Simulation summary

According to PBEsol, the V_Cs^{0} defect (site 2 of 2) in Cs6AuCuO2 (#187) (30-atom cell) has a net spin moment of the cell of 0.999 μB and a largest spin moment on one atom of 0.200 μB.
At the AM05 level, As substituting for Se (site 1 of 5) in Hf3SSe5 (P3m1) (1 in 20) (remark: doubtful) shows a net spin moment of the cell of 0.002 μB and a largest spin moment on one atom of 0.000 μB.
According to PBEsol, the Ge_P defect in c-BP (1 in 27) (remark: doubtful) has a net spin moment of the cell of 0.000 μB and a largest spin moment on one atom of 0.000 μB.
At the PBE level, the In_Sn defect in SrSnS3 (#62) (25% In) (remark: doubtful) shows a net spin moment of the cell of 0.467 μB and a largest spin moment on one atom of 0.103 μB.
At the TPSS level, the As_S defect (site 2 of 3) in Cd8S7Se (#65) (1 in 14) (remark: doubtful: the moment doesn't fit the electron count, so bands are partly filled on this k-mesh) shows a net spin moment of the cell of 0.510 μB and a largest spin moment on one atom of 0.118 μB.
According to PBE, S substituting for N (4-fold site) in BaSiN2 (P21/c) (1 in 16) has a net spin moment of the cell of 1 μB and a largest spin moment on one atom of 0.089 μB.
At the LDA+U level, As substituting for O (5-fold site) in BaSrTi2O6 (I4mm) (16.7% As) (remark: doubtful) shows a net spin moment of the cell of 0.374 μB and a largest spin moment on one atom of 0.128 μB.
According to PBE+D3(BJ), a neutral N vacancy (site 5 of 8) in Ge3Si3N8 (Pm) (28-atom cell) (remark: doubtful) has a net spin moment of the cell of 0.369 μB and a largest spin moment on one atom of 0.044 μB.
At the PBEsol level, the Ga_Si defect in MgHfSi2O7 (#5) (1 in 6) shows a net spin moment of the cell of 0.998 μB and a largest spin moment on one atom of 0.135 μB.
According to PBEsol, Ga substituting for Si (site 2 of 2) in ScSi2TaO8 (I-4m2) (1 in 6) (remark: doubtful: the moment doesn't fit the electron count, so bands are partly filled on this k-mesh) has a net spin moment of the cell of 0.598 μB and a largest spin moment on one atom of 0.085 μB.
According to LDA, the V_P^{0} defect in Al2AsP (#115) (64-atom cell) (remark: doubtful: the moment doesn't fit the electron count, so bands are partly filled on this k-mesh) has a net spin moment of the cell of 0.861 μB and a largest spin moment on one atom of 0.035 μB.
According to revPBE+D3(BJ), the O_F defect (4-fold site) in MgCdF4 (#65) (under +1.5% of biaxial strain in the (010) plane ({110} on the underlying tetragonal axes), 6.25% O) has a net spin moment of the cell of 1 μB and a largest spin moment on one atom of 0.907 μB.